Calculations on an O atom (bonded to C and Hf; one of 2 alike) of intact adsorbed Hf(OiPr)4 on hydroxylated monoclinic HfO2(-111), with 2.3 terminal OH and 2.3 bridging OH per nm² (coverage 0.57 per nm²) with r2SCAN on r2SCAN+rVV10 geometries yield a ground-state Bader charge of O of -1.23 e, a Bader charge of O with the core hole (hole charge included) of -0.72 e, a Bader electrons gained by the adsorbate upon core-hole creation (overestimates the charge transfer) of 0.16 and a CLS_max − CLS_min for O 1s over like atoms (initial state) of 0.06 eV. With r2SCAN, we obtain for an O atom (bonded to 1 In, 1 Ga and 1 Zn; 3.98 Å from the defect) at an O vacancy (charge +2; the missing O was bonded to 1 In and 2 Ga; nearest metals Ga at 2.4 Å, In at 2.5 Å, Ga at 3.4 Å, In at 3.4 Å and Ga at 3.4 Å) in a-InGaZnO (In:Ga:Zn = 2:3:1) (remark: not checked against measurements; a learned potential made the glass; includes a lasting rearrangement of the glass; without the cell's charged background, about 0.2 eV higher per unit of positive charge; with the core hole its sign may differ) an initial-state O 1s core-level binding energy shift relative to the O average in the defect-free film of 0.04 eV and a change in the atom's initial-state O 1s binding energy on introducing the defect of 0.03 eV. Calculations on the gas-phase protolysis Pt(MeCp)(CH3)I2 + HI → Pt(MeCp)I3 + CH4 with PW6B95-D3(BJ)//ωB97X-D3(BJ) (remark: the same calculation in ωB97M-V missed its lab check on activation energies) yield an enthalpy barrier at 298 K with respect to the free reactants on the singlet potential energy surface of 125.1 kJ/mol. With transition-state theory on r2SCAN+rVV10, we obtain for a single O adatom on Ag(110) (remark: this method missed its lab check on barriers; only a scale, as the barrier is under 3 kT) an adatom hop rate per path along the easy diffusion direction at 400 °C of 1.8e+11 s⁻¹. Calculations on Ge substituting for Mg in cubic Zn7MgSe8 (space group F-43m, No. 216) (an ordered alloy, with the pure elements as reservoirs) with r2SCAN with HSE06 band edges (remark: not checked against measurements) yield a formation energy with the Fermi level at midgap of 3.44 eV and a most stable charge state with the Fermi level at midgap of 1 e. With optB86b-vdW on r2SCAN geometries, we obtain for Be substituting for N in trigonal Ta2N (space group P-31m, No. 162) (the lowest of the inequivalent sites) (remark: not checked against measurements) a Be impurity formation energy, referenced to bulk Be and N2 of 4.00 eV. With PBEsol on r2SCAN geometries, we obtain for W migration by the vacancy mechanism in Ti2AlC (space group P63/mmc) (starting from W on Al's site and a vacancy of Al, whose lowest pair has W moved to Ti's site) (remark: not checked against measurements; the host rearranges differently round the pair and the lone vacancy) an Eb(solute–vacancy), with Eb > 0 for attraction of 0.63 eV. With LAK ΔSCF on r2SCAN geometries, we obtain for a Zr atom (bonded to 4 O at 1.92 to 2.10 Å, 1 Cl at 2.61 Å and 1 N at 2.87 Å; bonded to the added Cl; 2.8 Å into the monoclinic ZrO2(010) from the electrode's outer plane) at Cl on O's site (2.3 Å into the monoclinic ZrO2(010) from the electrode's outer plane) in a stack of m-phase ZrO2(010) film between TiN(001) contacts (remark: atoms' shifts narrowly missed their lab check; one small model of the interface; the stack has a lower, rebuilt form; includes a wider rearrangement of the stack; the stack's own moments are left out; without the defect, a final state screened by an electron from the metal, up to 1 eV under the poorly screened one; a final state screened by an electron from the metal, up to 1 eV under the poorly screened one) a Zr 3d binding energy shift with respect to the same atom without the defect of 0.33 eV. With r2SCAN, we obtain for In-doped 3C-SiC (F-43m) with 6.25% of the C sites substituted (3.0×10²¹ cm⁻³) (periodic array of neutral dopants, at the undoped r2SCAN lattice, no spin-orbit coupling) (remark: not checked against measurements; the valence band edge is ill-defined) a theoretical majority-channel In p gap-level centroid, E − E_VBM of 1.32 eV, a theoretical E − EV at the bottom of the majority-spin In p gap level of 0.85 eV, a theoretical top of the majority-spin In p level in the gap above the valence band edge of 1.77 eV, an in-gap In p-level filling (majority spin) of 89 % and an In character of the majority-spin In p level in the band gap of 31 %. With binary-encounter-Bethe (BEB) theory on G0W0 levels//ωB97X-D3(BJ), we obtain for gaseous SiF2(SMe) (name: difluoro(methanethiolato)silicon) (remark: this method missed its lab check) a maximum total electron-impact ionization cross section of 11.5 Å². Calculations on the (11-20) surface of TaN (space group P-62m) (ε-phase structure, 15.6 Å slab, relaxed in the 1×1 cell, cut between atomic planes 1.58 Å apart, with N outermost on one side and Ta on the other, on the side cut with N outermost, for the Ta atom 0.61 Å below the outermost atom) with r2SCAN (remark: may depend on the slab's thickness; r2SCAN probably overstates the clean faces' magnetism; the clean faces are a reconstruction, which may need heat to form) yield a vertical shift from the bulk lattice site (positive towards the vacuum) of 0.02 angstrom, a lateral displacement relative to the bulk-terminated position of 1.45 angstrom, a QTAIM atomic charge of 2.06 e and a closest Ta-N contact of 2.171 angstrom. With r2SCAN+rVV10//rev-vdW-DF2, we obtain for H atom transfer from adsorbed CH3CHCH to the Al-terminated Ni2Al3(10-11) surface, leaving CH3CCH* (remark: not checked against measurements) a ΔE_rxn (species adsorbed separately) of -0.33 eV. Calculations on one impact of a neutral 50 eV Ar atom on Si(100)-2×1 fully covered by F-Si-Si-F dimers (incident along the normal, aimed at a point 0.1 Å from the middle of the widest gap between the top atoms, on a line that passes 1.89 Å from Si 1.2 Å below the top and 0.15 Å from Si 2.5 Å below the top, slab at 0 K, at the moment of the greatest force on the projectile) with r2SCAN molecular dynamics (remark: the slab is thin for this impact; one trajectory, not a mean) yield an instantaneous penetration depth of the projectile from the topmost host atom (negative above it) of 1.26 angstrom. With r2SCAN, we obtain for the Mn interstitial in A-type La2O3 a Bader charge on Mn for defect charge state q = -2 of -0.06 e. Calculations on Rh(cod)Cp adsorbed on Rh(100) (cod: 1,5-cyclooctadiene) with rev-vdW-DF2 yield a ΔZPE of adsorption of -0.08 eV, a sum of net atomic Bader charges over the adsorbate of 0.09 e, an adsorption-induced work function change at a coverage of one adsorbate per 1.82 nm² of -1.31 eV and a harmonic ν_max of the adsorbate of 3109 cm-1. Calculations on an O atom (in C5HF6O2; bonded to C, and to Ga of the surface; O-C 1.38 Å, O-surface Ga 1.89 Å) of reacted hexafluoroacetylacetone (enol) (split into C5HF6O2 (on Ga and N) and H (on N)) on clean GaN(10-10) (coverage 1.01 per nm²) with HSE06 ΔSCF on r2SCAN+rVV10 geometries (remark: its lab check passed, but had no case like this; other products may be lower) yield an O 1s BE (vs. E_vac of the adsorbate-free surface, one-point calibration to experiment) of 535.69 eV. Calculations on P on Al's site in wurtzite AlN (space group P63mc) (charge 0, C3v symmetry, atom: the defect's P, with 3 N as neighbours) with HSE06 at r2SCAN's lattice yield an Einstein wavenumber ν̃_E in the stiffest direction with the remaining atoms held fixed of 485 cm-1. Calculations on polar o-HfO2 co-doped with cation-site Al (6.25%) and anion-site H (3.12%) (stress-free, one quasi-random Hf30Al2O62H2 cell) with PBEsol (remark: not checked against measurements) yield a ⟨ε∞⟩ of 5.09. Calculations on an O atom (bonded to 3 In and 1 Ga; 2.75 Å from the defect) at an O vacancy with one H 2.5 Å away (charge -1; as H on metal; the missing O was bonded to 3 In and 1 Ga; the metals nearest to the vacant site are Ga at 1.6 Å, In at 2.1 Å, In at 2.2 Å, In at 2.4 Å and In at 3.6 Å) in a-InGaZnO (In:Ga:Zn = 10:1:1) with r2SCAN (remark: such values missed their lab check; a learned potential made the glass; the structure isn't a minimum in HSE06; metals trap two of the electrons, and in HSE06 such forms are almost never as stable as charge +1) yield a ¹⁷O C_Q of 2.68 MHz and a quadrupolar asymmetry parameter ηQ of 0.57. Calculations on the reaction O(surface) + 2 HF(g) → 2 F(surface) + H2O(g) on α-quartz SiO2(0001) carrying 9.7 F/nm², where 1.4 O/nm² were each replaced by 2 F (1.44 nm² cell) with rev-vdW-DF2//r2SCAN+rVV10 (remark: not checked against measurements) yield a mean reaction energy between zero coverage and this coverage of -0.68 eV and an avg. reaction energy, initial coverage 0.7 nm⁻², final coverage as stated of -0.72 eV. With r2SCAN, we obtain for O-site N near the a-SiO2/a-InGaZnO4 interface (0.3 Å into the amorphous SiO2 from interface 1, at a site bonded to 1 In + 1 Si + 1 Zn, Fermi level at the VBM of amorphous InGaZnO4, against N2 molecules and O2 molecules) (remark: one site in one model; a nearby site is lower; a lower state of another sort isn't counted; includes a wider rearrangement of the stack; not converged with the cell's size; an unsure charge correction; its depth differs with its charge; not checked against measurements) a defect formation energy in charge state +4 of 1.77 eV. Calculations on SiH2I on the Si-terminated (10-12) surface of NbSi2 precovered with 6.5 Br/nm² (1.53 nm² cell) with RPBE//rev-vdW-DF2 (remark: the same calculation in rev-vdW-DF2 missed its lab check on clean surfaces; the surface itself rearranges; the layer rearranges into a higher form than its reference, and a lower one may exist) yield an E_f [SiH4(g)/HI(g)/H2(g) reference] of 0.36 eV. With PBE0-D3(BJ)/SMD//B3LYP-D4, we obtain for the aqueous cleavage of the Si-Si bond of SiH(OH)-Si on an edge of a ten-atom cage cut from silicon and capped with H, as on a (100) face (a cluster model of silicon) by HF2⁻ with NH4⁺ (3 further explicit waters, etchant at 1 mol/L, its parts already together, associative path) (remark: this method missed its lab check) a ΔG of the product complex vs. separated reactants (25 °C) of -38.2 kJ/mol. Calculations on an antiparallel bilayer of CdCl2 on HfSe2 with its upper layer shifted 5/12 of the cell's long diagonal from AbC CbA stacking (sites lettered from the bottom, anions in capitals, strained to a common lattice, AbC AcB is at 1/3) with r2SCAN+rVV10 (remark: not checked against measurements) yield an energy referenced to the AbC AcB stacking order of 8.79 meV per unit cell, an interlayer spacing d (between the facing atomic planes) of 3.166 angstrom and an out-of-plane potential difference (top minus bottom, in vacuum) of 54.3 mV.